At the SCAN level, InGaO3 [Cm] (remark: doubtful) shows a hole conductivity effective mass (directional harmonic mean) of 5.818 m_e. According to PET-OMat-S (machine-learned potential), TiSiC2 [P3m1] (P3m1 order with 38% unlike pairs) has a ΔHf of -0.12 eV atom⁻¹. When CaTl (Pm-3m) is measured, the formation enthalpy is -39 kcal/mol (CsCl type, 298 K). At the RPBE level, CsCl-type CaTl [Pm-3m] shows a ΔHf of -0.40 eV atom⁻¹. At the DFT-PBEsol level, GaAlO3 [Cm] (+3% biaxial strain in the (100) plane, other dimensions held) shows an avg. NN distance rNN of 1.856 Å, a minimum first-shell distance around Ga of 1.848 Å and a d_max from Ga to its first coordination shell of 2.116 Å. According to DFT-PBE, ordered In0.2Ga0.2Al0.6N [R3m] (+2% biaxial strain in the (0001) plane) has a volume of 12.3 A^3/atom. At the DFT-PBE level, ordered Ba0.5Ca0.5TiO3 [P4/mmm] (on the lattice of BaCaHf2O6) (remark: doubtful) shows a hole conductivity effective mass (directional harmonic mean) of 1.366 m_e. According to GFN1-xTB (tight binding), ordered W0.5Mo0.5SSe [Pm] (+2% biaxial strain in the (001) plane) has a volume of 18.9 A^3/atom. At the DFT-r2SCAN level, NbMoS3 [P21/m] (+1.5% shear strain between [001] and [010]) shows an avg. NN distance rNN of 2.420 Å, a minimum first-shell distance around S of 2.331 Å and a d_max from S to its first coordination shell of 2.792 Å. At the DFT-PBEsol level, Zn3PAs [Pmm2] (on the lattice of Zn3PSb) shows a mean density of states in a window of roughly ±0.2 eV centred on EF of 0.158 states/eV per atom. According to rigid-ion Morse (force field), TiSiO4 [I-4] has a volume of 20.0 A^3/atom. According to RPBE, Li9Ge4 [P6_3/mmc] has a mean density of states in a window of roughly ±0.4 eV centred on EF of 0.205 states/eV per atom. According to DFT-PBE, Ti2V2AlN3 [P63mc] (at 8 GPa) has a volumetric change of -3.509 %.